DFT results

According to r2SCAN, polar o-Hf₀.₅Zr₀.₅O₂ co-doped on the cation sublattice with La (6.25%) and Ta (6.25%) ((001) epitaxial film, biaxial strain of +2%, alloy modelled by one Hf₁₄Zr₁₄La₂Ta₂O₆₄ SQS, spatially uniform switching by oxygen transit through the metal planes, via Pbcm) (remark: not checked against measurements) has a switching barrier Eb of 172.8 meV per formula unit, an energy offset of the reversed-polarization state from the starting state, without dopant migration of 1.0 meV per formula unit and a Ps = ΔP/2 along the c axis of 76.4 μC/cm2.
According to r2SCAN, lanthanum-doped HfO₂ in the polar Pca2_1 phase, La on 6.25% of cation sites with compensating V_O on 1.56% of O sites ((111) epitaxial film, biaxial strain of +1%, alloy modelled by one Hf₃₀La₂O₆₃ SQS, spatially uniform switching via a tetragonal structure) (remark: not checked against measurements) has a switching barrier Eb of 77.1 meV per formula unit, an energy offset of the reversed-polarization state from the starting state, without dopant migration of 41.9 meV per formula unit and a Ps = ΔP/2 along the c axis of 43.6 μC/cm2.
According to LDA, wurtzite-type GaN with zinc substituted on 25% and germanium on 25% of the cation sites (0 GPa, one Ga₂₄Zn₁₂Ge₁₂N₄₈ quasirandom supercell, spatially uniform +P to −P switching through P6_3/mmc) (remark: not checked against measurements) has a switching barrier Eb of 445.5 meV per formula unit, an energy offset of the reversed-polarization state from the starting state, without dopant migration of 9.1 meV per formula unit and a Ps = ΔP/2 along the c axis of 137.0 μC/cm2.
According to HSE06 on r²SCAN+rVV10 geometries, polar o-Hf₀.₅Zr₀.₅O₂ co-doped on the cation sublattice with Sr (3.12%) and W (3.12%) (zero external stress, single Hf₁₅Zr₁₅SrWO₆₄ SQS cell, concerted ferroelectric switching by O migration across the cation layers via Pbcm) (remark: not checked against measurements) has a switching barrier Eb of 172.9 meV per formula unit.